| Formula | Symmetry | Functional | Temperature coefficient of resistivity at 300 K [% per K] | ρ(77 K) [μΩ cm] | Lowest 8 nm nanowire resistivity among the three axes at 300 K [μΩ cm] | Current-weighted MFP at 300 K [nm] | Drude momentum relaxation time at 300 K [fs] | Wiedemann–Franz electronic thermal conductivity at 300 K [W/m·K] |
|---|---|---|---|---|---|---|---|---|
| ErNi2P2 | I4/mmm | r2SCAN | 0.38 | 2.3 | 26 | 9.9 | 15 | 42 |